First-principles data

Within PBEsol on r2SCAN+rVV10 geometries, Ruddlesden-Popper Sr3Ti2O7 with 2 Zr for Ti in 2 formula units (lowest arrangement found, stress-free, space group P21/m, the ideal Ruddlesden-Popper cell's axes a ≤ b) (remark: not checked against measurements; its symmetry isn't settled) is found to have a site-averaged aa component of the Sr Born effective charge tensor of 2.43 e, a mean Sr BEC along b of 2.43 e, an average c-axis Born charge of strontium of 2.64 e, a site-averaged aa component of the Zr Born effective charge tensor of 6.37 e, a mean Zr BEC along b of 6.37 e and an average c-axis Born charge of zirconium of 5.51 e. Within PBEsol on r2SCAN+rVV10 geometries, a (001)-stacked superlattice of perovskite-structured SrTiO$_3$ and LaAlO$_3$ (2/2 cation monolayers per period, no external stress, P4bm phase, a ≤ b in pseudocubic notation) (remark: not checked against measurements) is found to have a site-averaged aa component of the Sr Born effective charge tensor of 2.53 e, a mean Sr BEC along b of 2.53 e, an average c-axis Born charge of strontium of 2.72 e, a site-averaged aa component of the La Born effective charge tensor of 4.38 e, a mean La BEC along b of 4.38 e and an average c-axis Born charge of lanthanum of 4.41 e. perovskite-phase SrTiO$_3$ with 1 yttrium and 1 tantalum co-substituted for titanium in every 4 formula units (stress-free P1 cell, most stable ordering found, pseudocubic frame with a ≤ b ≤ c) was studied in PBEsol on r2SCAN+rVV10 geometries (remark: not checked against measurements), where its site-averaged aa component of the Sr Born effective charge tensor equals 2.58 e, its mean Sr BEC along b equals 2.51 e, its average c-axis Born charge of strontium equals 2.54 e, its site-averaged aa component of the Ti Born effective charge tensor equals 5.80 e, its mean Ti BEC along b equals 5.75 e and its average c-axis Born charge of titanium equals 5.75 e. Ruddlesden-Popper Sr2TiO4 with 2 La for Sr and 2 Na for Sr in 4 formula units (lowest arrangement found, stress-free, space group Cmm2, the ideal Ruddlesden-Popper cell's axes a ≤ b) was studied in PBEsol on r2SCAN+rVV10 geometries (remark: not checked against measurements), where its site-averaged aa component of the Sr Born effective charge tensor equals 2.36 e, its mean Sr BEC along b equals 2.35 e, its average c-axis Born charge of strontium equals 2.69 e, its site-averaged aa component of the Ti Born effective charge tensor equals 6.55 e, its mean Ti BEC along b equals 6.53 e and its average c-axis Born charge of titanium equals 4.67 e.